We ran PBEsol on the indium oxide In2O3 [C2/m, monoclinic] and found that its ΔE_f is -1.60 eV/atom. When In2O3 (cubic, Ia-3) is measured, the formation enthalpy is -925.79 kJ/mol (298.15 K). We ran WC on intermetallic YSc8 [I4/mmm, tetragonal] (remark: doubtful: it includes the strain energy of another functional's geometry) and found that its ΔE_f is 0.07 eV/atom. We ran HSE06 on the hafnium manganese boride Hf2MnB2 [P4/mbm, tetragonal] (remark: doubtful: it includes the strain energy of another functional's geometry) and found that its ΔE_f is -0.41 eV/atom. We ran PBEsol on BaSI [C2/m] and found that its ΔE_f is -1.75 eV/atom. We ran PET-OMat-S (machine-learned potential) on a sheet of In2AlGaS3Se and found that its ΔE_f is -0.64 eV/atom. We ran BEEF-vdW on intermetallic CaMgIn [P4/nmm, tetragonal] and found that its ΔE_f is -0.31 eV/atom. When the zinc copper nickel selenide Zn4CuNiSe8 [F-43m, cubic] is calculated with r2SCAN, the ΔE_f is -0.27 eV/atom. When intermetallic NbMo2 [I4/mmm, tetragonal] is calculated with PBEsol, the ΔE_f is -0.12 eV/atom.